Within r²SCAN, zinc-blende SnC [F-43m, cubic] (remark: doubtful: it includes the strain energy of another functional's geometry) is found to have a formation energy per atom of 0.69 eV per atom.